AgIr₇ (P4/mmm, No. 123) was studied in DFT (LDA), where its computed band-gap energy equals 0.00 eV.
Within rev-vdW-DF2, B11 TiAu (uniaxially strained by +0.8% along [001]) is found to have a computed band-gap energy of 0.00 eV.
Au₆MgAl (Fm-3m, No. 225) was studied in r²SCAN+D3(BJ)-ATM+SOC, where its computed band-gap energy equals 0.00 eV.
Within QSGW, NaInCl₄ (I-4, No. 82) is found to have a computed band-gap energy of 7.84 eV.